rutile modification of TiO$_2$, (101) film strained 25% of the way to the lattice of WO2, space group P1, the ideal rutile cell's axes by PBEsol (remark: the same calculation in r2SCAN+rVV10 missed its lab check; its symmetry isn't settled; r2SCAN+rVV10 missed a lab check of how strain shifts anatase's soft mode; undoped rutile TiO2 comes out much too soft) => frequency of the a-polarised soft phonon 82 1/cm, soft phonon frequency for polarization along b 99 1/cm, soft-mode frequency along the c axis 82 1/cm, ratio of the soft-mode dielectric strength to the ionic permittivity along a 0.20, soft-mode fraction of the ionic dielectric tensor component ε$_{ion}$,bb 0.29, relative weight of the soft mode in the phonon part of the permittivity (E ∥ c) 0.83